Simulation summary

| compound | space group | system | method | remark | top zone-centre optical mode [cm^-1] |
|---|---|---|---|---|---|
| Pd₇In | I4/mmm | [100] axis strained by +3%, remaining dimensions unchanged | GFN1-xTB (tight binding) | without LO-TO splitting | 175 |
| LiZnGe | F4̄3m | - | r2SCAN | without LO-TO splitting | 448 |
| Cr3Si-type V₃Au | - | - | PBEsol | without LO-TO splitting | 238 |
| In₂AlAs₃ | P3̄m1 | - | PET-MAD-S 1.6 (machine-learned potential) | without LO-TO splitting | 228 |